DFT results

Within rev-vdW-DF2, atomic Cl adsorbed on Rh(111) precovered with 6.0 I per nm² (1.01 nm² cell) is found to have a d$_{min}$(Cl–Rh), adsorbate Cl to surface Rh of 2.32 Å.